When a film of NaCl (100) on InSb (110) is calculated with r²SCAN+rVV10 with HSE06 band edges, the barrier height for holes going from NaCl to InSb is -3.00 eV and the barrier height for electrons going from InSb to NaCl is 3.59 eV.